Within r²SCAN, the scandium iridium chloride Sc4IrCl4 (C2/c, no. 15) is found to have a shortest Sc–Ir distance of 2.58 Å and a shortest Sc–Cl distance of 2.66 Å. Within r2SCAN+U, the cerium iron tungsten oxide CeFeW3O12 (P-1, no. 2) is found to have a shortest W–O distance of 1.71 Å, a shortest Fe–O distance of 1.93 Å and a shortest Ce–O distance of 2.34 Å. intermetallic Y3AuAl3 (C2/m, no. 12) was studied in r²SCAN, where its shortest Au–Al distance equals 2.57 Å, its shortest Al–Al distance equals 2.61 Å and its shortest Y–Al distance equals 3.09 Å. intermetallic Pd12AuBi3 (P4/mmm, no. 123) was studied in r²SCAN, where its shortest Pd–Bi distance equals 2.78 Å, its shortest Pd–Au distance equals 2.82 Å and its shortest Pd–Pd distance equals 2.82 Å. RbTbMo2O8 (P-3m1) was studied in r²SCAN, where its shortest Mo–O distance equals 1.72 Å, its shortest Tb–O distance equals 2.26 Å and its shortest Rb–O distance equals 3.03 Å. Within r2SCAN+U, V4O7F5 (C2, no. 5) is found to have a shortest V–O distance of 1.61 Å and a shortest V–F distance of 1.84 Å. Within r²SCAN, the sodium chromium plutonium selenide Na3CrPu2Se6 (C2/m, no. 12) is found to have a shortest Cr–Se distance of 2.63 Å, a shortest Pu–Se distance of 2.90 Å and a shortest Na–Se distance of 2.95 Å. Within r2SCAN+rVV10, CsZr6CI14 (Cmce) is found to have a shortest Zr–C distance of 2.26 Å, a shortest Zr–I distance of 2.87 Å and a shortest Cs–I distance of 3.85 Å. the rubidium silver bromide RbAg2Br4 (P4_2/mmc, no. 131) was studied in r2SCAN+rVV10, where its shortest Ag–Br distance equals 2.63 Å and its shortest Rb–Br distance equals 3.45 Å. Within r²SCAN, La2Ni2Ga (Cmmm) is found to have a shortest Ni–Ni distance of 2.47 Å, a shortest Ni–Ga distance of 2.74 Å and a shortest La–Ni distance of 2.93 Å. Within r²SCAN, Cm2Ge2O7 (P1, no. 1) is found to have a shortest Ge–O distance of 1.71 Å and a Cm–O nearest-neighbor distance of 2.28 Å. Within r²SCAN, intermetallic Ba2Rh2Sn3 (C2/m, no. 12) is found to have a shortest Rh–Sn distance of 2.70 Å and a shortest Ba–Rh distance of 3.30 Å.